DFT results

With r2SCAN+rVV10//rev-vdW-DF2, we obtain for the reaction ScCl3* → ScCl2* + Cl* on Al/Sc-terminated Al3Sc(111) precovered with 5.2 C2H5 per nm² (1.16 nm² cell) (remark: the same calculation in rev-vdW-DF2 missed its lab check on clean surfaces' barriers; the saddle has no imaginary mode on a rigid slab; the layer rearranges into a higher form than its reference, and a lower one may exist; getting through the layer probably has a higher barrier) an activation barrier from the adsorbed reactant of 0.55 eV and an energy of the transition state relative to the gas-phase reactant of -0.80 eV.
With HSE06 on r2SCAN geometries, we obtain for an O atom (bonded to 1 In and 3 Ga; 3.89 Å from the defect) at an O vacancy (charge 0; the missing O was bonded to 1 In and 2 Ga; nearest metals In at 1.8 Å, Ga at 1.8 Å, Ga at 3.0 Å, Ga at 3.1 Å and Ga at 3.5 Å) in a-In-Ga-O (cation ratio In:Ga = 1:5) (remark: such values missed their lab check; a learned potential made the glass) a quadrupole coupling C_Q of ¹⁷O of -2.57 MHz.
With PBEsol ΔSCF on r2SCAN+rVV10 geometries, we obtain for a C atom (in a molecule with no bond to the surface; bonded to 3 H and Si; one of 3 alike) of intact adsorbed SiMe3F on amorphous SiO2 with 4.1 OH per nm² (coverage 0.69 per nm²) (remark: its lab check passed, but had no case like this; one small patch, and a learned potential made the glass; the surface is metastable, as it has a lower form) a core-level C 1s binding energy (from the vacuum level of the adsorbate-free surface, calibrated to one measured line) of 289.32 eV.
Calculations on the zinc–hafnium complex (Zn_Al–Hf_Al) in sapphire (Al₂O₃) (charge -1, spin 1/2, about C1 symmetry, nucleus: O with 3 Al at 1.81 to 1.94 Å and 1 Hf at 2.08 Å, 2.08 Å from the atom with the most spin) with r2SCAN on HSE06 geometries yield a quadrupole coupling eQVzz/h of ¹⁷O of 2.12 MHz and a net spin on the atom (in its Voronoi cell) of 0.073 electrons.
With LAK on r2SCAN geometries, we obtain for a Ga atom (bonded to 4 O; to 5 O without the defect; 2.35 Å from the defect) at an O vacancy (charge +2; the missing O was bonded to 1 In, 1 Ga and 1 Zn; nearest metals Ga at 2.4 Å, In at 2.5 Å, Zn at 2.6 Å, Ga at 2.8 Å and Zn at 3.3 Å) in amorphous InGaZnO₄ with a low mass density of 5.24 g cm⁻³ (remark: such values missed their lab check; a learned potential made the glass) a quadrupole coupling C_Q of ⁷¹Ga of 14.0 MHz.
With DFT-HSE06, we obtain for bromine at an interstitial site (Brᵢ) in CaF₂ (space group Fm3̄m) (lowest-energy state along the hop path) (remark: not checked against measurements) a lowest principal value of the elastic dipole (positive if it expands the crystal) (charge +1, Fermi level at the valence band top) of 9.1 eV, a middle principal value of the elastic dipole (positive if it expands the crystal) (charge +1, Fermi level at the valence band top) of 21.3 eV and a highest principal value of the elastic dipole (positive if it expands the crystal) (charge +1, Fermi level at the valence band top) of 23.9 eV.
Calculations on the etch step (*N)SiF3 + HCl(g) → *NH + SiClF3(g) (HCl breaking the last Si-N back bond; once the site has reacted with 2 HF) on β-phase Si₃N₄ (0001) surface functionalized with OH at 6.0 groups/nm² and NH at 6.0 groups/nm² (1.50 nm² slab model) with transition-state theory on HSE06-D3(BJ)//r2SCAN+rVV10 with a ωB97M-V cluster correction (remark: r2SCAN+rVV10 missed its lab check on barriers; a higher saddle may lie on the way; a proton is already shared or passed in the adsorbed state; other bonds change too; the reference surface relaxed to a lower form; the surface is metastable, as it has a lower form) yield a log10 of the rate constant of crossing the barrier in s⁻¹ (from the adsorbed state, 25 °C) of -11.9, a log10 of the rate constant of crossing the barrier in s⁻¹ (from the adsorbed state, 250 °C) of -1.2 and a log10 of the rate constant of crossing the barrier in s⁻¹ (from the adsorbed state, 600 °C) of 4.5.
Calculations on substitutional Mn at the Ru site of the Σ5 (210)[001] symmetric tilt grain boundary in CsCl-type RuAl (most stable site, solute coverage of 1 atom per 1.19 nm²) with DFT-r2SCAN yield a shortest Mn-Al distance from the solute of 2.48 Å, a shortest Mn-Ru distance from the solute of 2.53 Å, a Bader charge of the Mn solute of 0.55 e, a Hirshfeld magnetic moment of the Mn solute of 3.51 μB and a Voronoi volume of the Mn solute of 15.0 Å³.